Calculated properties

gaseous InMe3, name: trimethylindium (TMIn) by ωB97M-V without VV10//ωB97X-D3(BJ) (remark: not checked against measurements) → average static electronic dipole polarizability 11.6 Å³
wurtzite aluminum nitride in P6$_3$mc, substitutional Zn on the Al site (Zn$_\text{Al}$), net spin 1 μB at charge 0 and 0 μB at charge -1 by DD-r²SCAN (remark: from an extrapolated curve; such barriers missed their lab check, and real ones can be far lower) → classical hole capture barrier at charge -1 from the configuration coordinate diagram 0.26 eV
Ru (ruthenium) in P6$_3$/mmc, (10-10) surface, 16.4 Å slab, relaxed in the 1×1 cell, cut between atomic planes 1.56 Å apart, for the outermost Ru atom by DFT-r2SCAN (remark: r2SCAN probably overstates the clean faces' magnetism) → outward relaxation relative to the bulk-terminated position -0.10 angstrom, in-plane displacement from the bulk position 0.00 angstrom, partial charge from Bader analysis -0.05 e, minimum Ru-Ru distance 2.601 angstrom, local magnetic moment 0.41 μ_B
oxygen vacancy near the interface of (0001)-oriented GaN with Al$_2$SiO$_5$, 5.0 Å into the amorphous Al2SiO5 from interface 1, the Ga face, (0001), of GaN against Al2SiO5, total charge +1, reaction: H in the O vacancy → the vacancy + H on a nearby anion by DFT-r2SCAN (remark: one path at one site in one model; the products have a lower arrangement; only H's modes are counted, with one too many at the saddle; not checked against measurements) → zero-point energy of the transition state minus that of the reactant state, with hydrogen 0.055 eV, ΔZPE of the forward barrier for D 0.039 eV, ZPE(transition state) − ZPE(final state) for hydrogen -0.025 eV, zero-point energy correction to the reverse barrier for deuterium -0.018 eV, zero-point energy contribution to ΔE of reaction, with hydrogen 0.080 eV, zero-point energy correction to the reaction energy, with deuterium 0.057 eV
bare Si(100), with buckled dimers (p(2×2)), C atom (in CH3Zn; bonded to 3 H and Zn) of reacted ZnMe2 (split into CH3Zn (on Si) and CH3 (on Si)), coverage 0.85 per nm² by PBEsol ΔSCF on r²SCAN+rVV10 geometries (remark: not checked against measurements; other products may be lower) → core-level C 1s binding-energy shift (relative to C bonded to 3 H and Zn in gaseous ZnMe2) -1.07 eV
NiAl in Pm-3m, step along [010] on the Al-ended (100) surface, unreconstructed, one layer high, from the vicinal (301) surface with terraces 8.6 Å wide, second lowest-energy edge termination in PBEsol at midway chemical potentials, whose least coordinated atom is Al with 6 neighbours, with 0.5 more Al atoms per period than the crystal and its terraces would have, for the Al atom with 12 neighbours within 2.98 Å by DFT-PBEsol → outward relaxation perpendicular to the vicinal surface relative to the bulk-terminated position -0.14 angstrom, average bond length change relative to bulk -1.6 %
3C-silicon carbide in F-43m, Na interstitial defect (Na$_\text{i}$), charge +1, no free-carrier scattering, 1e20 defects/cm³ by HSE06 (partly with r²SCAN force constants) + T-matrix and Boltzmann transport (remark: the same calculation in r2SCAN missed its lab check on dopants that give free carriers; the defect's scattering is probably a little low; may not be converged in the phonon mesh) → κ$_{lat}$ at room temperature with defect-induced IFC changes alone (defect mass set to zero) 326 W/m·K
clean Cu(100), ordered monolayer of the amine C8H19N (R-NH2 → RNH2*, R = octyl), 4.51 molecules per nm², 2 per cell by optB88-vdW on rev-vdW-DF2 geometries (remark: this kind of calculation missed its lab check; such changes were mostly too negative; noisy by about 0.05 eV; not every molecule is bonded to the surface) → work function shift relative to the uncoated surface -1.63 eV
alpha-quartz silica, P–O complex (P$_\text{Si}$–O$_\text{i}$), in its lowest form at each charge by DFT-r2SCAN (remark: the supercell may bias an open shell's anisotropy; not checked against measurements) → algebraically smallest eigenvalue of P$_{ij}$, the elastic dipole tensor, in the 0 charge state (positive if the crystal expands) 0.3 eV, intermediate eigenvalue of the elastic dipole tensor in charge state 0 (positive for lattice expansion) 1.5 eV, largest eigenvalue of the defect force-dipole tensor at charge 0 (positive when the defect expands the lattice) 3.1 eV
hydrogenated amorphous silicon carbonitride (SiCN:H) with 39% H (modelled as Si36N22C28H54), reaction Si-H + CH3OH → Si-OCH3 + H2 of one molecule with one Si-H bond, at one 1.5 Å bond picked as typical, with the attacked Si bonded to 1 H, 1 N and 2 C, and the leaving H to 1 Si by r²SCAN+rVV10 (remark: this method missed its lab check on reaction energies; the glass is a bond-switching model) → final-state energy relative to the free reactant molecule and pristine glass (by-product in the gas phase, negative if exoergic) -1.13 eV
atomic H adsorbed on Co/Si-terminated CoSi(100) precovered with 14.1 Si per nm², 1.56 nm² cell by rev-vdW-DF2 (remark: this method missed its lab check on clean surfaces; the clean surface's cell may differ in width) → adsorption energy relative to that on the clean surface (positive = destabilized) -0.23 eV
the gas-phase reaction YCp2Ph → YCp2 + Ph by a collision-limit estimate on ωB97M-V//PBE0-D3(BJ) (remark: not checked against measurements) → maximum possible log10 k∞ at 200 °C, k∞ in s⁻¹ -19.9, maximum possible log10 k∞ at 300 °C, k∞ in s⁻¹ -13.1, maximum possible log10 k∞ at 400 °C, k∞ in s⁻¹ -8.3